formula	symmetry	system	functional	remark	result
VTaC	P3m1, no. 156	-	r2SCAN	-	K0 250 GPa
Ti3SiO8	P-42_1m, no. 113	-	r²SCAN+U	-	E_form -3.18 eV per atom
Ga5C4	P2_1/c, no. 14	-	r2SCAN	-	ρ_calc 4.72 g cm⁻³; energy relative to the most stable decomposition products 51 meV atom⁻¹; atomisation energy per atom 4.91 eV per atom; DOS at EF 0.15 per eV per atom
Zr3As2Se4	Immm	-	r²SCAN+D4	-	K0 92 GPa
ZrSi2N4	R-3m, no. 166	-	r2SCAN	-	net spin moment 0.00 Bohr magnetons per atom
Al4Fe7Ge6	Im-3m, no. 229	-	r2SCAN	-	ρ_calc 6.80 g cm⁻³; energy relative to the most stable decomposition products 149 meV atom⁻¹; atomisation energy per atom 4.13 eV per atom; DOS at EF 0.33 per eV per atom
In2CuSi2N5	C2, no. 5	-	r2SCAN	-	ρ_calc 5.48 g cm⁻³; energy relative to the most stable decomposition products 103 meV atom⁻¹; atomisation energy per atom 4.73 eV per atom
Nb3TiSe6	P6_322, no. 182	-	r²SCAN+rVV10	the magnetic order is undecided	net spin moment 0.10 Bohr magnetons per atom
ThMn4Sb12	Im-3	-	r2SCAN	-	ρ_calc 7.31 g cm⁻³; energy relative to the most stable decomposition products 120 meV atom⁻¹; atomisation energy per atom 3.06 eV per atom; DOS at EF 0.62 per eV per atom
Al6Pd3Fe2Li	P4mm, no. 99	-	r2SCAN	-	K0 131 GPa
InZn4P5	Pm, no. 6	without spin polarization	r²SCAN+rVV10	-	ρ_calc 4.46 g cm⁻³; atomisation energy per atom 2.97 eV per atom
Sn2AgAs3	Cc, no. 9	-	r²SCAN+rVV10	-	volume per atom 27.4 A^3/atom
LaBa2F7	Immm, no. 71	-	PBE0	the crystal is unstable	pyrohydrolysis reaction energy (HF release) 0.79 eV per HF
MnSrGeO5	Pbam, no. 55	-	r²SCAN+U	-	net spin moment 0.00 Bohr magnetons per atom
(010) Ga7CuRu2Fe2 surface	C2, no. 5	-	r2SCAN	-	surface formation energy 1.23 J/m^2
TiPb3O5	P2_1, no. 4	-	r²SCAN+rVV10	-	ρ_calc 8.02 g cm⁻³; energy relative to the most stable decomposition products 47 meV atom⁻¹; atomisation energy per atom 5.13 eV per atom
CaRbS	P4/nmm, no. 129	-	r2SCAN	-	net spin moment 0.00 Bohr magnetons per atom
Ni6Y3N	Pm-3m, no. 221	-	r2SCAN	-	volume per atom 16.0 A^3/atom
Ir2Fe7	P-3m1, no. 164	-	r2SCAN	-	net spin moment 2.41 Bohr magnetons per atom
YLi	P-3, no. 147	-	r2SCAN	the magnetic order is undecided	net spin moment 0.32 Bohr magnetons per atom
(111) IrHgBa2O6 surface	Fm-3m, no. 225	-	r²SCAN+rVV10	-	surface formation energy 0.91 J/m^2
V3Fe7O16	Cm, no. 8	-	r²SCAN+U	-	K0 166 GPa
Co4FeMn5	P4/mmm, no. 123	-	r2SCAN	-	modulus of rigidity 97 GPa; elastic modulus 244 GPa
MoWTa3	C2/m, no. 12	-	r2SCAN	-	K0 236 GPa
rock-salt BaSe	Fm-3m, no. 225	-	the RPA on two polymorphs	-	RPA correction to the energy relative to the starting structure 0.0 meV atom⁻¹; energy above the starting polymorph (RPA) 0.0 meV atom⁻¹
MgCdSe2	Pna21	-	r²SCAN+rVV10	-	ρ_calc 4.50 g cm⁻³; energy relative to the most stable decomposition products 11 meV atom⁻¹; atomisation energy per atom 3.23 eV per atom
V2Ti4MgLiN8	C222, no. 21	double counting: following, bands: pbesol, kelvin: 600	PBEsol+DMFT at 600 K, paramagnetic	-	Eg (DMFT, paramagnetic) 0.0 eV
V6Mn7Mg11O24	P-4m2, no. 115	-	r²SCAN+U	-	maximum atomic magnetic moment μ_max 4.20 Bohr magnetons; μ_0M_s 0.41 T; FM stabilisation energy against the most favourable competing order -124 meV per magnetic atom
LiSi3BO8	P1, no. 1	-	a learned potential, on a structure that the potential relaxed and DFT didn't	-	volume after relaxation with a machine-learning interatomic potential instead of DFT 11.18 A^3/atom; formation energy from a machine-learning potential on its own relaxed structure without DFT relaxation -3.008 eV per atom; MLIP energy above competing phases (MLIP-relaxed structure, no DFT relaxation) 38 meV atom⁻¹
(311) Cr4CoLiS8 surface	F-43m, no. 216	-	r2SCAN	-	surface formation energy 0.78 J/m^2
AgSc2O6P	P-1, no. 2	-	r²SCAN+rVV10	-	volume per atom 11.7 A^3/atom
ScW2Re2C4	P3m1	(10-10) surface	r2SCAN	-	surface formation energy 3.15 J/m^2